DFT results

Crystal & Space group & Method & Result \\
\hline
potassium hexafluorovanadate(V) & R-3 & r2SCAN & clamped-ion dielectric permittivity ε(∞) 2.49 \\
Ta4Pb5O15 & C2 & HSE06 & clamped-ion dielectric permittivity ε(∞) 5.25; lowest Γ-point optical vibrational wavenumber 21 cm^-1; highest zone-centre vibrational frequency including the LO shift 889 cm^-1 \\